When F on O's site next to a vacancy of Al in rhombohedral LaAlO3 (R-3c) is calculated with PBE0 (remark: the host may rearrange around F_O–v_Al(+2); the host may rearrange around F_O–v_Al(+1); a level of F_O–v_Al may be missing), the charge-state transition level (+2/+1) referenced to the VBM is 0.93 eV.
When CsNp2S5 (Immm) is calculated with r²SCAN+rVV10, the calculated band gap is 0.22 eV.
When LuPtAl (Pnma) is calculated with r²SCAN, the Vzz(Pt) is 31.7 ×10²¹ V/m² and the (Vxx − Vyy)/Vzz at the Pt site is 0.62.
We ran r²SCAN on Sr2NbWN5 (Cmc21) and found that its polaron effective mass mp* (holes) is 3.2 m₀.
When RhPt2Cu (I4/mmm) is calculated with r²SCAN, the Vzz(Pt) is 2.64 ×10²¹ V/m² and the (Vxx − Vyy)/Vzz at the Pt site is 0.00.
We ran r²SCAN + spin-orbit coupling on ScHf2Fe (Cmcm) and found that its orbital contribution to the Sc magnetic moment with spins oriented along the c axis is 0.008 μB, its orbital contribution to the Hf magnetic moment with spins oriented along the c axis is -0.035 μB, its orbital contribution to the Fe magnetic moment with spins oriented along the c axis is 0.020 μB and its μ_orb of Sc (spins ∥ a) is -0.009 μB.
When Sr4PSe2 (Cmcm) is calculated with HSE, the calculated band gap is 0.62 eV.
When a silicon self-interstitial in barium tetragermanate-type BaSi4O9 (P321) is calculated with r²SCAN with HSE06 band edges, the classical barrier for nonradiative hole capture in charge state +3 is 0.18 eV.
When nickel at the cadmium position in CdO (Fm-3m) is calculated with HSE (remark: further charges may be stable), the charge-state transition level (+2/+1) referenced to the VBM is 0.41 eV and the charge-state transition level (+2/+1) under the CBM is 0.49 eV.
We ran r²SCAN on Ag5AuF6 (C2/m) and found that its Vzz(Au) is -14.0 ×10²¹ V/m², its (Vxx − Vyy)/Vzz at the Au site is 0.23, its abs(CQ) for Au is 186 MHz and its highest nuclear quadrupole resonance frequency of gold is 93.7 MHz.
When Ti2Ni5Ir (Pbam) is calculated with r²SCAN, the Vzz(Ir) is -15.6 ×10²¹ V/m² and the (Vxx − Vyy)/Vzz at the Ir site is 0.31.
We ran r²SCAN on Ca6Pt2Au (Immm) and found that its Vzz(Pt) is -1.32 ×10²¹ V/m², its (Vxx − Vyy)/Vzz at the Pt site is 0.56, its Vzz(Au) is 2.56 ×10²¹ V/m², its (Vxx − Vyy)/Vzz at the Au site is 0.13, its abs(CQ) for Au is 33.8 MHz and its highest nuclear quadrupole resonance frequency of gold is 16.9 MHz.
When Mn3Co4Ga (I4/mmm) is calculated with r²SCAN + spin-orbit coupling, the anisotropy constant K is -0.14 MJ/m³ and the MCA energy is -0.011 meV per magnetic atom.
When HfNi on top of amorphous SiO2 is calculated with r²SCAN (remark: a learned potential made the glass), the unrelaxed interfacial separation energy per unit area is 2.071 J/m2.
We ran r²SCAN on PuOs4P12 (Im-3) and found that its Vzz(Os) is 17.5 ×10²¹ V/m², its (Vxx − Vyy)/Vzz at the Os site is 0.08, its abs(CQ) for Os is 364 MHz and its highest nuclear quadrupole resonance frequency of osmium is 182 MHz.
When ordered Ga0.125Al0.875N (Cm) is calculated with r²SCAN (remark: signs depend on the cell's orientation), the electronic contribution to the electro-optic coefficient r11 is -0.49 pm/V, the electronic contribution to the electro-optic coefficient r21 is -0.07 pm/V, the electronic contribution to the electro-optic coefficient r31 is -0.07 pm/V, the electronic contribution to the electro-optic coefficient r53 is -0.07 pm/V and the electronic contribution to the electro-optic coefficient r62 is -0.06 pm/V.
We ran r²SCAN on the 193Ir Mössbauer spectrum of La6IrIn2 (P-62m) and found that its quadrupole splitting ΔEQ of Ir is 5.46 mm/s, its Vzz(Ir) is 35.4 ×10²¹ V/m² and its (Vxx − Vyy)/Vzz at the Ir site is 0.03.
We ran r²SCAN on Sr2MgIn (Cmcm) and found that its abs(CQ) for Mg is 7.94 MHz, its highest nuclear quadrupole resonance frequency of magnesium is 2.21 MHz, its Vzz(In) is -3.74 ×10²¹ V/m², its (Vxx − Vyy)/Vzz at the In site is 0.80, its abs(CQ) for In is 69.8 MHz and its highest nuclear quadrupole resonance frequency of indium is 11.0 MHz.
We ran r²SCAN on BaAu2Al2 (I4/mmm) and found that its abs(CQ) for Au is 151 MHz and its highest nuclear quadrupole resonance frequency of gold is 75.7 MHz.
When hole transport in BaSb (P-62m) is calculated with HSE06 + spin-orbit coupling, the 300 K Seebeck coefficient when doped to 1e+21 carriers per cubic centimeter is 20 uV/K.
When hole transport in LuBiO4 (C2/c) is calculated with HSE06 + spin-orbit coupling, the (S²σ/τ)_max at room temperature is 9.2 ×10¹⁰ W/(m K² s), the (S²σ/τ)_max at T = 600 K is 24 ×10¹⁰ W/(m K² s) and the (S²σ/τ)_max at T = 900 K is 34 ×10¹⁰ W/(m K² s).
We ran r²SCAN with HSE06 band edges on chlorine at the oxygen position in B-Nb2O5 (C2/c) (Wyckoff site 8f, x = 0.11, y = 0.45, z = 0.97, optimal growth conditions for forming this defect) (remark: further charges may be stable) and found that its E_form (EF at midgap) is 0.02 eV.
We ran r²SCAN+rVV10 on a VSe2 contact to Bi2Se3 monolayer and found that its shift of the vacuum level caused by the 2D overlayer is -0.043 eV.
When tungsten on the yttrium site in Y2WO6 (P212121) (4a site, fractional coordinates 0.02, 0.1, 0.47, growth limit where the defect forms most readily) is calculated with r²SCAN with HSE06 band edges, the charge-state +3 formation energy (EF at the VB maximum) is -8.96 eV, the charge-state +2 formation energy (EF at the VB maximum) is -5.57 eV, the charge-state +1 formation energy (EF at the VB maximum) is -1.85 eV, the charge-state 0 formation energy (EF at the VB maximum) is 2.20 eV, the charge-state -1 formation energy (EF at the VB maximum) is 6.51 eV and the charge-state -2 formation energy (EF at the VB maximum) is 10.88 eV.
We ran r²SCAN + spin-orbit coupling on hole transport in C4H12CaO10 (P-1) (remark: The holes are so heavy that they may hop rather than move in bands, which the calculation assumes) and found that its (S²σ/τ)_max at room temperature is 6.9 ×10¹⁰ W/(m K² s), its (S²σ/τ)_max at T = 600 K is 7.5 ×10¹⁰ W/(m K² s) and its (S²σ/τ)_max at T = 900 K is 6.6 ×10¹⁰ W/(m K² s).
When Rb2AuTaTe4 (Fddd) is calculated with r²SCAN+rVV10, the abs(CQ) for Au is 199 MHz and the highest nuclear quadrupole resonance frequency of gold is 99.7 MHz.
When MnFeAlS4 (P4122) is calculated with r²SCAN + spin-orbit coupling, the anisotropy constant K is -0.025 MJ/m³ and the MCA energy is -0.010 meV per magnetic atom.
We ran r²SCAN on KVOF4 (P21/c) and found that its Frohlich coupling strength for holes is 20.6.
We ran r²SCAN + spin-orbit coupling on Fe2RhPd (P4/mmm) and found that its anisotropy constant K is -0.34 MJ/m³ and its MCA energy is -0.058 meV per magnetic atom.
When Pt2AuZn6 (Immm) is calculated with r²SCAN, the Vzz(Pt) is 12.0 ×10²¹ V/m², the (Vxx − Vyy)/Vzz at the Pt site is 0.27, the Vzz(Au) is 13.8 ×10²¹ V/m², the (Vxx − Vyy)/Vzz at the Au site is 0.03, the abs(CQ) for Au is 182 MHz and the highest nuclear quadrupole resonance frequency of gold is 91.0 MHz.
When GdYb3V4O16 (C222) is calculated with r²SCAN, the energy above the convex hull is 2 meV per atom.
When EuYSi4N7 (P63mc) is calculated with r²SCAN+U, the T_Curie is 2.4 K, the magnetic transition temperature from mean-field theory (MFT) is 3.0 K, the Weiss constant θ is 3.0 K, the magnon bandwidth is 0.29 meV, the magnon stiffness is 1.3 meV Å² and the exchange stiffness parameter is 0.02 pJ/m.